tetragonal CoFeNb₂Zr₂ (space group No. 90)
functional: GGA-PBEsol
formation energy: -0.15 eV per atom

monoclinic Al₄InCo (space group No. 6)
functional: GGA-PBEsol
mean distance from the Al site to its 12 nearest neighbours: 2.940 Å

monoclinic LaSrAsSe (space group No. 5)
functional: HSE
energy relative to the R3m order: 10.07 meV/atom

tetragonal In₂AuTi₃ (space group No. 123), -1.5% (001) biaxial strain
functional: GGA-PBEsol
calculated band gap: 0.00 eV

monoclinic NiPd₂Si₄ (space group No. 12)
functional: MACE-MPA-0 (machine-learned potential)
volume: 14.9 Å³ per atom

CuSn2Te3 (space group Immm)
functional: GGA-PBEsol
density of states within about 0.2 eV of the Fermi level: 0.389 states/eV per atom

trigonal SiGe (space group No. 156)
functional: GW (G₀W₀@HSE06)
calculated smallest direct gap: 1.571 eV

B6As5Sb (space group Pm)
functional: sX-LDA
calculated smallest direct gap: 1.345 eV
hole mass (harmonic mean over directions): 0.247 m_e